Computed values

MACE-MPA-0 (machine-learned potential) predicts that AgAuGa6Ti8 [I4/mmm, tetragonal] has a ΔHf of -0.41 eV/atom.
HSE06 gives Sb2Ti6V [P-62m, hexagonal] an electronic density of states near the Fermi level (within about 0.4 eV) of 0.696 states/eV per atom.
MS-PBEl gives Ca substituting for Mg (10-fold site) in BaMg8Al4 [I4/mmm] (1 in 32) (remark: doubtful: it includes the strain energy of another functional's geometry) a substitution energy E_sub of 0.35 eV.
GGA-PBEsol gives Ba2GeSnZn2 [P-6m2, hexagonal] an electronic density of states near the Fermi level (within about 0.4 eV) of 0.409 states/eV per atom.
r²SCAN predicts that a matlockite-type terbium oxychloride(100) slab (5.8 Å film) (remark: doubtful: the cell isn't fully relaxed) has a surface formation energy of 0.98 J/m^2.
GGA-PBEsol gives an AlGa2Pd4Sc(10-10) slab [R-3m, rhombohedral] (6.3 Å film) an electronic density of states near the Fermi level (within about 0.2 eV) of 0.554 states/eV per atom.
TM predicts that Sr2PbB3P3O15 [C2] has a directionally averaged hole effective mass (harmonic mean) of 1.730 m₀.
GGA-PBEsol gives a film with its surfaces parallel to the (100) planes of strontium peroxide (SrO2) (about 10 Å thick, with S for the outermost O) a mean nearest-neighbour (NN) spacing of 1.904 Å, a height difference Δz between the highest and lowest atoms of 9.828 Å and a separation between a replacement atom and the closest atom in the rest of the thin film of 1.775 Å.
r²SCAN gives a V_{Bi}⁰ center in BiLaO3 [R-3, rhombohedral] (30-atom cell, from the pure elements) an energy of formation of 4.20 eV.
GGA-PBEsol predicts that a Ru_{Cu} center in Ba2CuO3 [Immm, orthorhombic] (1 in 5) has an electronic density of states near the Fermi level (within about 0.4 eV) of 0.197 states/eV per atom, a spin polarization P close to the Fermi level of -26.20 %, a total spin moment per cell of 3.875 μB and a highest spin magnetic moment among all atomic sites of 1.613 μB.
MACE-MPA-0 (machine-learned potential) predicts that Sc8Se9Te3 [C2, monoclinic] has a S-wave velocity of the polycrystalline material of 2.529 km s⁻¹ and a Debye temperature from elastic constants of 280.4 K.
GGA-PBEsol gives AsBiCdO5 [P-1, triclinic] a ΔHf of -1.35 eV/atom.
WC predicts that AuBS2 [P2_1, monoclinic] (remark: doubtful: it includes the strain energy of another functional's geometry) has a ΔHf of -0.15 eV/atom.
GFN1-xTB (tight binding) gives a neutral Pt vacancy (next to 4 Se and 2 Te) in Pt5S2Se6Te2 [Cm] (30-atom cell) an electronic density of states near the Fermi level (within about 0.4 eV) of 0.404 states/eV per atom.
LDA+U gives an isolated sheet of FMnSe [P3m1, trigonal] (2 layers) an electronic density of states near the Fermi level (within about 0.2 eV) of 0.393 states/eV per atom, a spin polarization P close to the Fermi level of 60.09 % and a highest spin magnetic moment among all atomic sites of 4.303 μB.
r²SCAN predicts that a BaPd2Sr2(100) slab [Cmc2_1, orthorhombic] (6.7 Å film) has an electronic density of states near the Fermi level (within about 0.2 eV) of 0.710 states/eV per atom.